Ta2C in P-3m1, Hf diffusion via vacancies, substitutional on the Ta site, paired with V_Ta | PBEsol on r2SCAN geometries (remark: the same calculation in r2SCAN missed its lab check) | extrinsic diffusion activation energy (fixed vacancy concentration) 3.21 eV
Co in P6_3/mmc, triaxial tension, σ1 = σ2 = σ3 | PBEsol (remark: past the first instability in PBEsol) | min. phonon freq. (8% avg. linear strain, small-supercell q-points, excl. Γ acoustic modes, imaginary if < 0) -3.09 THz | min. phonon freq. (12% avg. linear strain, small-supercell q-points, excl. Γ acoustic modes, imaginary if < 0) -4.74 THz
an O vacancy near the interface of SiO2 on the polar faces of 4H-SiC (model 3), 5.3 Å into the amorphous SiO2 from interface 1, the Si face, (0001), of 4H-SiC against SiO2, at a site bonded to 2 Si, Fermi level at the VBM of 4H-SiC, against O2 molecules | r2SCAN (remark: one site in one model; not converged with the cell's size; not checked against measurements) | E_form(q = +2) 4.86 eV
bare (001) surface of monoclinic HfO2, surface Hf atom (bonded to 6 O, and to N of the adsorbate; 0.6 Å below the adsorbate-free surface's top heavy atom) beside intact adsorbed HfCp(NMe2)3, surface coverage 0.95 nm⁻² | r2SCAN ΔSCF on r2SCAN+rVV10 geometries (remark: its lab check passed, but had no case like this; the surface is metastable, as it has a lower form; partly dissociated, with a bond stretched by over 18%; a bond of the surface opens; less sure for a transition metal in a compound) | ΔEB(Hf 4f7/2) relative to the substrate line -0.21 eV | initial-state contribution to the substrate-referenced hafnium 4f7/2 binding-energy shift -0.16 eV | screening component of the substrate-referenced hafnium 4f7/2 binding-energy shift -0.05 eV
zircon-type ZrSiO4, P-F pair (PSi–FO), charge +1, spin 1/2, about Cs symmetry, nucleus: O with 1 Si at 1.64 Å and 2 Zr at 2.15 to 2.29 Å, 2.79 Å from the atom with the most spin, mean of 2 alike | PBEsol on HSE06 geometries (remark: this charge is never the stable one) | ¹⁷O isotropic hyperfine coupling constant -19.7 MHz | ¹⁷O anisotropic hfi parameter (A∥ − a)/2 -8.04 MHz | e²qQ/h for ¹⁷O -2.36 MHz | net unpaired spin inside the atomic Voronoi polyhedron 0.056 electrons
reaction RhCp(CO)2* → Rh(cyclo[CCHCHCHCH])(CO)2* + H* on Rh(211) precovered with 7.9 O per nm², surface cell area 1.78 nm² | harmonic transition-state theory on r2SCAN+rVV10//rev-vdW-DF2 (remark: the same calculation in rev-vdW-DF2 missed its lab check on clean surfaces' barriers; the layer rearranges into a higher form than its reference, and a lower one may exist; the slab's lower magnetic state isn't used; may be too fast, as any rise to the separated fragments isn't counted) | base-10 logarithm of the reaction probability per incident gas molecule at 300 °C, if not blocked by the layer 0.0
F-43m SiGe with [S_Si] = 1.5×10²¹ cm⁻³ (6.25% of Si sites), non-SOC calculation, atomically ordered alloy, regular array of charge-neutral dopants, local symmetry -43m, undoped lattice constants from r2SCAN | LAK on r2SCAN geometries (remark: not checked against measurements; another form is close in energy, and other methods may prefer it; its carriers are neither clearly free nor bound; the conduction band edge is ill-defined) | conduction band edge shift ΔEc on doping (lowest split level) -0.379 eV | spectral weight of the lowest level formed by splitting of the conduction band edge Ec 50 % | energy of the second-lowest split conduction-band-edge level in the doped crystal relative to the undoped edge 0.152 eV | CB-edge spectral weight in the 2nd-lowest split level 42 %
Mg segregant at the Ta-terminated Rh(111)/WC-type TaN(0001) coincidence interface, 1.00 nm² of interface per solute atom, surface cell ratio 16:13, relative rotation 13.9°, residual TaN strain 1.5% / 1.5% | RPBE (remark: the same calculation in r2SCAN missed its lab check; an idealized interface, with no sites tried inside the TaN; the conductor would break within itself first) | Rice-Wang strengthening energy per solute atom (positive = strengthening, negative = embrittling), solute remaining on the TaN surface 0.24 eV
the reaction SiH4* → SiH3* + H* on Si-terminated tetragonal MoSi2(112) precovered with 2.4 (CH3)3CN per nm², 1.65 nm² cell | r2SCAN+rVV10//rev-vdW-DF2 (remark: not checked against measurements) | ΔE_rxn (species adsorbed separately) -1.00 eV
amorphous phase of In-Ga-Zn-O with 1:4:1 cation stoichiometry, O atom (bonded to 1 In, 2 Ga and 1 Zn; 2.65 Å from the defect) at interstitial H (charge -1; as a hydroxyl; nearest metals Ga at 2.5 Å, In at 2.7 Å, In at 2.8 Å, In at 3.2 Å and Ga at 3.2 Å) | HSE06 on r2SCAN geometries (remark: such values missed their lab check; a learned potential made the glass; metals trap two of the electrons, and in HSE06 such forms are almost never as stable as charge +1) | ¹⁷O quadrupole coupling constant (C_Q) -3.35 MHz
beta-Si3N4, Tc substitutional on Si (TcSi), q = -2, S = 1/2, approximately C1 symmetry | PBEsol on HSE06 geometries | net unpaired spin on all nitrogen atoms combined 0.25 electrons | net unpaired spin on all silicon atoms combined 0.09 electrons | net unpaired spin on all technetium atoms combined 0.66 electrons
gas-phase dissociative electron attachment e⁻ + Ru(acac)2(cod) → Ru(acac)(cod)⁻ + acac, acac: acetylacetonato, cod: 1,5-cyclooctadiene | r2SCAN-D4//ωB97X-D3(BJ) (remark: not checked against measurements) | Eth (thermochemical, 0 K) 1.87 eV
a free-standing (101) film of 3 cation layers cut from tetragonal (P42/nmc) Hf0.5Zr0.5O2, indexed on a 3.6 × 3.6 × 5.2 Å cell, Hf and Zr in alternate planes, in-plane lattice relaxed, with areas as cut, bare | one-shot HSE06 on r2SCAN+rVV10 orbitals and geometries (remark: not checked against measurements; the k-mesh can miss a band edge) | electron affinity χ referenced to the bulk CBM on the side with the higher vacuum level 2.27 eV | χ (bulk CBM, lower-E_vac side) 2.24 eV
C in Fd-3m, Al on C's site next to N on C's site, charge +1, spin 1/2, about Cs symmetry | DD-PBE0 on HSE06 geometries (remark: probably depends on the cell's size) | net unpaired spin on all aluminum atoms combined 0.05 electrons | net unpaired spin on all carbon atoms combined 0.95 electrons | net unpaired spin on all nitrogen atoms combined 0.00 electrons
rutile SnO2 in P4_2/mnm, Ni substitutional on Sn (NiSn), spin-polarized, total moment 3 μB at charge state -1 and 2 μB at charge state -2 | r2SCAN (remark: the spin is unsure; such values missed their lab check) | Franck–Condon relaxation energy in charge state -1 after a vertical transition from charge state -2 0.60 eV | HR factor, q = -1, starting at the q = -2 geometry 9.0 | accepting-mode phonon energy ħΩ for charge state -1, along the -1/-2 configuration coordinate 59 meV | Franck–Condon relaxation energy in charge state -2 after a vertical transition from charge state -1 0.60 eV | HR factor, q = -2, starting at the q = -1 geometry 9.0 | accepting-mode phonon energy ħΩ for charge state -2, along the -1/-2 configuration coordinate 59 meV
elementary step *Al(N(CH3)2)3Cl → *Al(N(CH3)2)3 + *Cl over the Al-terminated NiAl (100) facet | optB88-vdW//rev-vdW-DF2 (remark: this method puts whole depositions too far uphill) | ΔE_rxn (species adsorbed separately) -0.19 eV
OH⁻-mediated Si–O bond scission in the SiO2 model cluster Si(OSiH3)(OH)2-OSiH3 in water, no further explicit waters, etchant at 1 mol/L, associative path | PBE0-D3(BJ)/SMD//B3LYP-D4 (remark: this method missed its lab check; with so few waters the separated reactants lie too high, so the etchant seems too reactive) | G(reactant complex) − G(separated reactants) at 25 °C -58.4 kJ/mol | ΔG at 25 °C from the separated reactants to the first transition state (Si–O bond formation with hydrogen transfer) 4.3 kJ/mol | Gibbs free energy of the intermediate (adduct) relative to the separated reactants at 25 °C -47.8 kJ/mol | ΔG‡(TS2) with respect to the separated reactants for Si–O bond scission at 25 °C -24.2 kJ/mol | product-complex free energy at 25 °C, referenced to the free reactants -51.8 kJ/mol
amorphous In-Ga-Zn oxide (In:Ga:Zn = 10:1:1), In atom (bonded to 5 O; to 4 O without the defect; 2.48 Å from the defect) at interstitial H (charge -1; as a hydroxyl; nearest metals In at 2.4 Å, In at 2.5 Å, In at 2.7 Å, In at 2.9 Å and Ga at 3.2 Å) | r2SCAN (remark: such values missed their lab check, which had only other elements; a learned potential made the glass; it may ionize in a larger cell; metals trap two of the electrons, and in HSE06 such forms are almost never as stable as charge +1; includes a lasting rearrangement of the glass) | C_Q (e²qQ/h) of ¹¹⁵In -125 MHz | electric-field-gradient (EFG) asymmetry η 0.76
decomposition of chemisorbed or physisorbed CH3C(CH)O to surface-bound CH2C(CH)O and H on Al/Ru-terminated RuAl(110) | rev-vdW-DF2 | C-H separation at the saddle point for the dissociating bond 1.44 Å | imaginary frequency of the transition state (magnitude, rigid slab) 770 cm-1 | q_ads(TS), net Bader charge -1.21 e | E_ZPE(TS) − E_ZPE(IS) -0.15 eV
rock-salt MgO, vacancy-F pair (VMg–FO), charge +2, spin 3/2, about C2v symmetry, nucleus: O with 5 Mg at 2.06 to 2.08 Å, 3.01 Å from the atom with the most spin, mean of 2 alike | HSE06 (remark: HSE06, which gave the structure, may spread the hole too far) | ¹⁷O isotropic hyperfine coupling constant -6.50 MHz | ¹⁷O anisotropic hfi parameter (A∥ − a)/2 -7.35 MHz | e²qQ/h for ¹⁷O -1.89 MHz | EFG asymmetry (Vxx − Vyy)/Vzz 0.16 | net unpaired spin inside the atomic Voronoi polyhedron 0.170 electrons | local s-channel spin population (PAW-sphere projection) 0.004 electrons
substitutional Zr at a lattice site 3.4 Å below the ferromagnetic Ni(100) surface | BEEF-vdW on rescaled rev-vdW-DF2 geometries (remark: the same calculation in rev-vdW-DF2 missed its lab check on pure metals) | Zr_Ni defect formation energy (μ_Zr from solid Zr, μ_Ni from ferromagnetic bulk Ni) -0.93 eV | E_seg (vs. equivalent site 5.2 Å deep, negative when this site is preferred) 0.00 eV
Al(CH3)2Cl* → Al(CH3)Cl* + CH3* on Cl-precovered (6.6 nm⁻²) Al/Co-terminated CoAl(110), surface cell area 0.91 nm² | harmonic transition-state theory on optB88-vdW//rev-vdW-DF2 (remark: the same calculation in rev-vdW-DF2 missed its lab check on clean surfaces' barriers; an adsorbed state may be short-lived; the program warned about an electronic state; the layer rearranges into a higher form than its reference, and a lower one may exist; may be too fast, as any rise to the separated fragments isn't counted) | log10 of the forward rate coefficient in s⁻¹ at 200 °C 9.4 | log10 of the forward rate coefficient in s⁻¹ at 300 °C 9.9 | log10 of the forward rate coefficient in s⁻¹ at 400 °C 10.2
Hf(NH2)Br2* → HfBr2* + NH2* on Hf/N-terminated HfN(100) | harmonic transition-state theory on rev-vdW-DF2 (remark: this method missed its lab check on barriers) | log10 of the forward rate coefficient in s⁻¹ at 200 °C 2.4 | log10 of the forward rate coefficient in s⁻¹ at 300 °C 4.3 | log10 of the forward rate coefficient in s⁻¹ at 400 °C 5.6 | log10 of the site-normalized backward rate constant in s⁻¹ at unit coverages, 300 °C 9.1
bare Ru(0001), band of the antisymmetric N-C stretch of CH3 bonded to N (mixed with the rock of CH3 bonded to N; one mode per cell) at the reacting site after the step SiMe3* → SiMe2* + Me* (earlier: SiMe3(NMe2) dissociates at its bond to NMe2), 1.0 nm² cell | rev-vdW-DF2 (remark: such values missed their lab check in r2SCAN+rVV10; the product may have lower forms) | ν̃_harm 1108 cm-1
W in Pm-3n, He in an interstitial position (He_{i}), a further low-energy defect structure, 4 W adjacent to the He atom, which lies 1.61 Å from the closest ideal W site | r2SCAN+rVV10 on rescaled r2SCAN geometries (remark: not checked against measurements) | relative energy E_rel with respect to the site most favoured by r2SCAN (He with 4 neighbouring W, no zero-point correction) 0.08 eV
acetylacetone (enol) adsorbed on Pt(111), with a quarter layer of O in fcc hollows (2×2), adsorbed without dissociation, 0.94/nm² | rev-vdW-DF2 (remark: a bond of the surface opens) | shortest C-O bond length between adsorbate and surface 1.36 Å
TaN in P-6m2, Hf substitutional on Ta (HfTa), Δμi ≤ 0 and vacancy E_f ≥ 0 as the only bounds on the rich limits, no limits from other compounds | PBEsol on r2SCAN geometries (remark: not checked against measurements) | defect formation energy of dissolved Hf, Ta-rich chemical potentials, bulk Hf reference -0.31 eV | defect formation energy of dissolved Hf, N-rich chemical potentials, bulk Hf reference -2.98 eV
amorphous phase of In-Ga-Zn-O with 1:3:2 cation stoichiometry, O atom (bonded to 3 Ga; 2.90 Å from the defect) at an O vacancy (charge 0; the missing O was bonded to 1 In and 2 Ga; nearest metals Ga at 1.8 Å, In at 1.8 Å, Ga at 2.8 Å, Ga at 3.3 Å and Zn at 3.3 Å) | LAK on r2SCAN geometries (remark: such values missed their lab check; a learned potential made the glass) | ¹⁷O quadrupole coupling constant (C_Q) 4.71 MHz
diamond cubic Si in Fd-3m, interstitial Mg, charge +1, spin 1/2, about Td symmetry, nucleus: Si with 4 Si at 2.36 Å, 7.09 Å from the atom with the most spin, mean of 4 alike | r2SCAN on HSE06 geometries (remark: probably depends on the cell's size; sensitive to the k-mesh; rough, as it's sensitive to the k-mesh; the isotropic part lacks core polarization) | isotropic part of the ²⁹Si hyperfine tensor -9.00 MHz | ²⁹Si anisotropic hyperfine parameter b (with A∥ = a + 2b) -0.10 MHz
the Σ7 (321)[-111] symmetric tilt grain boundary in fcc Cu, pulled along its normal at 0 K with the lateral lattice held, 50-site bicrystal 4.4 Å across at its narrowest with boundaries 12 Å apart, 450 eV cutoff | RPBE (remark: not checked against measurements; usually a few % past an instability) | theoretical tensile strength (peak normal stress) 12.2 GPa
amorphous Ga-Zn mixed oxide with a molar Ga-to-Zn ratio of 1:1, O atom (bonded to 1 Ga and 3 Zn; 2.91 Å from the defect) at an O vacancy (charge 0; the missing O was bonded to 1 Ga and 3 Zn; nearest metals Zn at 1.6 Å, Ga at 1.6 Å, Zn at 1.8 Å, Ga at 3.0 Å and Zn at 3.0 Å) | LAK on r2SCAN geometries (remark: such values missed their lab check; a learned potential made the glass) | ¹⁷O quadrupole coupling constant (C_Q) 2.35 MHz
(101)-oriented alpha-cristobalite SiO2 with 4.9 Q3 Si-OH surface sites per nm², band of the O-H stretch of weakly hydrogen-bonded OH bonded to Si (the lower in wavenumber of 2 such; one mode per cell) at the reacting site before the step O-HfI3* + H → O-HfI2* + HI (earlier: HfI4 binds at O-H and loses I as HI), cell area 1.6 nm² | r2SCAN+rVV10 (remark: such values missed their lab check in r2SCAN+rVV10; rough for a hydrogen-bonded group) | anharmonic wavenumber ν̃_anh (Morse approximation) 3393 cm-1